Calculated properties

[r2SCAN] TiCuSi (P-62m, #189): maximum atomic magnetic moment μ_max = 0.60 μB, μ_0M_s = 0.00 T, abs(P(EF)) = 0.0 %, ferromagnetic stabilization energy relative to the lowest competing magnetic order = -33 meV per magnetic atom
[HSE06] Cs2LiGaP2 (Ibam): calculated smallest valence-to-conduction band separation at the same k-point = 2.06 eV
[PBE] fcc Pd, no spin: calculated band gap Eg = 0.00 eV; vs expt.: Pd (Fm-3m): band gap = 0 eV (a metal, no gap)
[r2SCAN] AlPO4 (C2, #5): calculated smallest valence-to-conduction band separation at the same k-point = 6.40 eV
[r2SCAN+U] Mo7O(P2O7)6 (Pm, #6): mean atomic volume = 13.8 Å3/atom
[r2SCAN] TlBa2PaO6 (P21/c, #14): density ρ = 8.04 g/cc, E_coh per atom = 5.83 eV per atom
[HSE06] K2BaSnTe4 (I-42m, #121): calculated band gap Eg = 1.56 eV
[r2SCAN+rVV10] SrS2 (I4/mcm): density ρ = 3.55 g/cc, decomposition energy (negative if stable) = 4 meV per atom, E_coh per atom = 4.35 eV per atom
[HSE06] Cs4Pt2O (C2/m): calculated smallest valence-to-conduction band separation at the same k-point = 1.91 eV
[r2SCAN+rVV10] RbSrAs (Pnma, #62): magnetization M = 0.00 μB/atom
[LDA] Rb2KGaF6 (Fm-3m, #225): centre of gravity of the occupied Rb p-orbital PDOS = -6.56 eV, E_min(F p band) − E_max(Rb p band) = 3.46 eV
[r2SCAN+rVV10] Cs2TlNbTe4 (Fddd, #70): mean atomic volume = 45.6 Å3/atom
[PBE] VIr (Pmma, #51): calculated band gap Eg = 0.00 eV
[r2SCAN+U] SrFeO2F (P4/mmm): formation energy per atom = -2.66 eV per atom
[r2SCAN] Hf2Zr2Zn3Ga (Fmmm, #69): mean atomic volume = 18.1 Å3/atom
[r2SCAN] Na3CrS4 (I-43m): calculated band gap Eg = 0.00 eV